{"formula": "rubidium hexachlorotellurate(IV)", "sg": "I4/m", "xc": "HSE", "calculated smallest direct gap [eV]": 3.709}
{"formula": "Pd2AsTe", "case": "(11-20) film, about 8 Å thick, with S for the outermost Te", "xc": "GGA-PBEsol", "work function [eV]": 5.1}
{"formula": "Pb2CdO2Cl2", "sg": "C2/m", "xc": "r2SCAN+rVV10", "mean electron mass [electron masses]": 0.49}
{"formula": "magnesium diiodide", "sg": "P3m1", "case": "nanosheet, 4L", "xc": "optB86b-vdW", "calculated smallest direct gap [eV]": 3.844}
{"formula": "TiLiNaTeO₆", "sg": "R3", "xc": "PBE0", "remark": "doubtful: it includes the strain energy of another functional's geometry", "energy of mixing from Na2TiTeO6 and Li2TiTeO6 in the R3 structure [meV/atom]": 0.949}
{"formula": "GaInS₂", "sg": "P2₁/m", "case": "(010) slab, thickness t = 7.3 Å", "xc": "vdW-DF3-opt1", "electron affinity [eV]": 3.8}
{"formula": "RuW₂Ta₃", "sg": "P4/mmm", "xc": "GGA-PBEsol", "volume [Å³ per atom]": 16}
{"formula": "GaPt₉Hf₂", "sg": "P4/mmm", "case": "neutral Ga on the Pt site (site 3 of 4), 24-atom supercell, elemental reference states", "xc": "PET-OMat-S (machine-learned potential)", "defect formation energy [eV]": 1.1}
{"formula": "PtU", "sg": "Cmcm", "case": "(001) slab, thickness t = 7.9 Å", "xc": "r²SCAN", "density of states within about 0.2 eV of the Fermi level [states/eV per atom]": 1.403, "spin polarisation near the Fermi level [%]": 28.04, "largest spin moment on one atom [μB]": 2.486}
{"formula": "YMnC2", "sg": "P63/mmc", "case": "Ge substituting for C, 1 in 16", "xc": "GGA-PBEsol", "density of states within about 0.4 eV of the Fermi level [states/eV per atom]": 0.519, "spin polarisation near the Fermi level [%]": 10.25, "net spin moment of the cell [μB]": 13.62, "largest spin moment on one atom [μB]": 2.132}
{"formula": "Ga₄CuPd₃Y₂", "sg": "P4̄m2", "case": "neutral Pd vacancy defect (4-fold site), 30-atom supercell, elemental reference states", "xc": "r²SCAN", "defect formation energy [eV]": 1.5}
{"formula": "InTeS", "sg": "Cmcm", "case": "(110) slab, thickness t = 11.3 Å", "xc": "HSE12s+SOC", "work function [eV]": 5.0}
{"formula": "AlWTaTi", "case": "slab model of the (110) surface, film thickness ~12 Å", "xc": "DFT-LDA", "work function [eV]": 5.0}
{"formula": "In₂Pd₅Ge", "sg": "Pbam", "xc": "r²SCAN", "density of states within about 0.4 eV of the Fermi level [states/eV per atom]": 0.342}
{"formula": "InAgCa₂", "sg": "Fm3̄m", "case": "Hg-on-Ag substitution, 1 out of 8", "xc": "GGA-PBEsol", "substitution energy [eV]": -0.7}
{"formula": "Zn₄InMgCa", "sg": "I4̄m2", "xc": "MS0", "density of states within about 0.4 eV of the Fermi level [states/eV per atom]": 0.343}